Simulation summary

[r²SCAN] interstitial H at the coincidence interface of IrAl(110) with Ta-terminated WC-type TaN(0001), 1 solute per 1.14 nm², 9:16 surface unit cell match, twist angle 5.9°, TaN strain -0.4% and -4.2% (remark: not checked against measurements; an idealized interface, with no sites tried inside the TaN; the host has moments that may be an artifact; the conductor would break within itself first): free-surface segregation energy from an interstitial site in bulk IrAl (negative if bound) (solute on the IrAl fracture surface) = -2.45 eV